Computed values

With r²SCAN molecular dynamics, we obtain for one impact of a neutral 25 eV Ar atom on initially bare monoclinic HfO2(-111), after adding 10.7 HF per nm² (incident along the normal, on a line that passes 1.26 Å from H 0.3 Å below the top and 1.79 Å from F 0.2 Å below the top, slab at 0 K, depths below the host's highest atom, negative above it) (remark: one trajectory, not a mean) a depth of the projectile (at 35.8 fs) of 0.88 Å, a depth of the projectile (at 44.8 fs) of 1.32 Å, a depth of the projectile (at 84.7 fs) of 0.97 Å, a depth of the projectile (at 118.7 fs) of -0.19 Å, a depth of the projectile (at 134.4 fs) of -0.75 Å and a depth of the projectile (at 166.2 fs) of -1.89 Å.
Calculations on one impact of a neutral 25 eV Ar atom on Si(111) surface terminated by one H per top-layer Si, after replacement of 5.2 per nm² of the H by Cl (incident along the surface normal, aim point 0.1 Å from the topmost Si, trajectory 0.10 Å from H (1.5 Å above the top) and 0.10 Å from a top Si, T = 0 K, depth measured down from the topmost host atom (negative above)) with r²SCAN molecular dynamics (remark: one trajectory, not a mean) yield a depth of the projectile (at 35.1 fs) of -1.30 Å, a depth of the projectile (at 46.5 fs) of -0.70 Å, a depth of the projectile (at 110 fs) of 0.07 Å, a depth of the projectile (at 193.6 fs) of -0.26 Å, a depth of the projectile (at 268.4 fs) of -2.12 Å and a depth of the projectile (at 308 fs) of -3.41 Å.